GW (G0W0 from r2SCAN) run on Ba3CaS4 [#139] finished: calculated band gap = 3.75 eV
EV93 run on CdTiVO4 [Cm], on the lattice of MnTiVO4 finished: net moment = 0.33 μB per atom
r²SCAN run on LaBiAl2O6 [P-3m1] finished: density = 6.274 g/cm³, mean distance to the nearest neighbour = 1.961 Å, lattice constant a = 3.620 Å, lattice constant c = 11.61 Å, mean distance from the Bi site to its 6 nearest neighbours = 2.368 Å
vdW-DF-cx run on MoP2 [Cmc21], -1.5% uniaxial strain along [100] finished: density of states within about 0.2 eV of the Fermi level = 0.158 states/eV per atom
DFT-LDA run on Rb2MoBr5I [#107] (remark: doubtful: it includes the strain energy of another functional's geometry) finished: energy of formation = -1.58 eV per atom
GGA-PBEsol run on AmO2 [#141] finished: largest spin moment on one atom = 5.254 μB, energy relative to the fluorite structure = 157.4 meV/atom
GGA-PBEsol run on BeHg3S4 [#215] finished: mean electron mass = 0.08 electron masses
PET-OMat-S (machine-learned potential) run on GaAlBSb3 [#9], P1 configuration, 71% heteroatomic pairs finished: energy of formation = 0.10 eV per atom
GGA-PBEsol run on GdY3Cu2O8 [#38], uniaxial strain ε = +2% along [010] finished: volume = 12.3 Å³ per atom
DFT-LDA run on TaMoN2 [#25], Pmm2 configuration, 50% heteroatomic pairs (remark: doubtful: it includes the strain energy of another functional's geometry) finished: energy relative to the Pmm2 order with 17% unlike pairs = -8.802 meV/atom
DD-RSH-CAM run on CsICl6 [#148], (0001) biaxial strain, ε = -1.5% finished: calculated band gap = 4.39 eV
GGA-PBEsol run on Mg2Cd3ZnS6 [P2/m], -2% uniaxial strain along [001] (remark: doubtful: the gap is so narrow that the bands may be crossed or inverted) finished: calculated smallest direct gap = 0.813 eV
r²SCAN run on Zr2Nb2B3 [C2/m] finished: volume = 15.2 Å³ per atom
r2SCAN+D3(BJ) run on Zr4S2Se5Te [#156], (0001) biaxial strain, ε = +1.5% finished: strain normal to the (0001) plane = -0.732 %
r²SCAN run on NiSe2 [C2/m], +3.6% biaxial strain in the (001) plane finished: longest distance from Ni to its first shell of neighbours = 2.596 Å, strain normal to the (001) plane = -3.393 %
r²SCAN run on N-Nb2O5, (100) biaxial strain, ε = +3% finished: hole mass (harmonic mean over directions) = 8.896 m_e, energy relative to the unstrained cell = 20.42 meV/atom, mean in-plane stress, positive in tension = 7.620 GPa
r²SCAN run on Cu8Ru [#139] finished: calculated band gap = 0.00 eV
HSE run on CoB2O4 [#15], parallel magnetic moments finished: net moment = 0.43 μB per atom
GGA-PBEsol run on Cu2ZnGeTe4 [C2] finished: volume = 26.6 Å³ per atom
rev-vdW-DF2 run on Hf4SnS9Se [#156], under 2 GPa finished: volume = 21.3 Å³ per atom
r2SCAN+rVV10 run on face-centered cubic Ar (remark: doubtful) finished: hole mass (harmonic mean over directions) = 2.369 m_e
TPSS run on Y3Tl [#221], +1.5% biaxial strain parallel to (111), zero out-of-plane strain finished: density of states within about 0.2 eV of the Fermi level = 1.532 states/eV per atom, mean Fermi velocity = 2.223 10⁵ m/s, energy relative to the unstrained cell = 4.537 meV/atom, mean in-plane stress, positive in tension = 1.652 GPa
PET-OMat-S+D3(BJ) (machine-learned potential) run on Xe [#194], under 1.5 GPa finished: shear modulus (Hill average) = 3.48 GPa, Young's modulus (Hill average) = 9.34 GPa, elastic constant C11 = 14.81 GPa, elastic constant C12 = 8.50 GPa, elastic constant C13 = 6.52 GPa, elastic constant C33 = 16.82 GPa
DFT-LDA run on Pd4AgAu2 [C2], C2 order (remark: doubtful: it includes the strain energy of another functional's geometry) finished: energy relative to the C2/c order = -0.382 meV/atom